At the WC level, orthorhombic Ca₂MgTe₂S [Immm, #71] (remark: without LO-TO splitting) shows a maximum zone-center phonon frequency (no LO-TO splitting) of 246 1/cm.